Simulation summary

Task: estimate the TASK result for an O vacancy near the interface of SiO2 on 4H-SiC(11-20) (2.0 Å into the amorphous SiO2 from interface 1, at a site bonded to 2 Si) (remark: one site in one model; the defect moves or rebonds away from this site; a nearby site is lower; a lower state of another sort isn't counted; not converged with the cell's size; the same calculation in HSE06 missed its lab check).
Answer: (0/-2) charge transition level above the VBM of 4H-SiC 2.05 eV